First-principles data

lithium cobalt aluminum fluoride LiCoAlF6 (P4_2nm); r²SCAN+U; bulk elastic modulus 92 GPa
Ti-Nb compound TiNb5 (C2/m); r2SCAN; bulk elastic modulus 163 GPa
Ba10Sb4O3 (I4/mmm); the Boltzmann equation for a metal (r²SCAN, scaled by Ziman's formula, with PBEsol's spin-orbit correction); electrical resistivity due to phonon scattering at 77 K in the Ziman approximation, using r2SCAN with any correction for spin-orbit interaction 23.78 μΩ·cm
Mn-Pd-Sn compound Mn2Pd7Sn3 (I4/mmm); r2SCAN; bulk elastic modulus 148 GPa
copper scandium selenide CuSc5Se4 (I4/m); r2SCAN; mean atomic volume 20.1 Å³ per atom
Sc-Cu compound ScCu2 (I4/mmm), (1 0 3) slab; r2SCAN; work function Φ 3.87 eV
Zr4FePt (I422), (101) surface; r2SCAN; E_surf 1.85 J m-2
rubidium tin telluride RbSnTe3 (P-1), (0 1 0) slab; r²SCAN+rVV10; E_surf 0.17 J m-2
Li-Sr-Cd compound LiSrCd4 (P-6m2); r2SCAN; bulk elastic modulus 42 GPa
Ag2CdSnSe2S2 (C2); r2SCAN; calculated direct band gap 0.42 eV
Sr6ScGa(BO3)6 (R-3), (10-10) surface; r2SCAN; E_surf 1.12 J m-2
Rb3AlO3 (C2/m), (11-1) surface; r2SCAN; E_surf 0.31 J m-2